Computed values

Compound  Space group  Method  Result
Ta5W3  #123  r2SCAN meta-GGA  unscreened plasma energy of free electrons 6.90 eV; least unscreened plasma energy over polarisations 5.59 eV; lowest plasmon 23.92 eV; sunlight absorbed by an opaque piece 37 %; daylight through a 10 nm film 22 %; width of hyperbolic range 0.00 eV
Ti3Ta3N  Fd-3m  r2SCAN meta-GGA  elastic constant (C11) 249 GPa; elastic constant (C12) 133 GPa; elastic constant (C44) 47.8 GPa
Zr6ZnC4  #63  r2SCAN meta-GGA  elastic constant (C44) 93.9 GPa; elastic constant (C55) 124 GPa; elastic constant (C66) 140 GPa
Ba2Zn4Sn3Ge  #115  r2SCAN meta-GGA  permittivity at 633 nm (ε1) 8.2; permittivity at 633 nm (ε2) 23
BaRu2Ga9  #191  r2SCAN meta-GGA  plasma frequency 3.68 eV; rms Fermi velocity 5.39 ×10⁵ m/s; resistivity times mean free path 21.9 ×10⁻¹⁶ Ω m²; lowest plasma frequency 3.38 eV; highest plasma frequency 4.21 eV; resistivity times mean free path along best axis 15.9 ×10⁻¹⁶ Ω m²
CsAtF  I4/mmm  r2SCAN+rVV10  volume 34.6 Å³/atom
Ca6Si2O  P21/c  r2SCAN + spin-orbit coupling  valence spin splitting 0.00 meV; valence spin splitting coefficient α 0.00 eV Å; conduction spin splitting 0.00 meV; conduction spin splitting coefficient α 0.00 eV Å
NaCaMnH6  #216  HSE06 hybrid DFT  computed least direct gap 2.68 eV
Zr2VFe3  #166  r2SCAN meta-GGA  site moments (Zr) -0.41 μB; site moments (V) -1.37 μB; site moments (Fe) 2.44 μB
Ca2LaZn2Ge2  R-3m  r2SCAN+rVV10  reflectance (450 nm) 42 %; reflectance (550 nm) 47 %; reflectance (633 nm) 49 %; reflectance (650 nm) 50 %
Cu3GaS4  #121  r2SCAN meta-GGA  colour CIELAB (L*) 30; colour CIELAB (a*) 16; colour CIELAB (b*) -9; colour CIELAB (C*) 19
Ba6SrZr(BO3)6  #148  r2SCAN meta-GGA  mean Bader basin volume (Ba) 23.9 Å³; mean Bader basin volume (Sr) 17.0 Å³; mean Bader basin volume (Zr) 9.9 Å³; mean Bader basin volume (B) 1.7 Å³; mean Bader basin volume (O) 16.0 Å³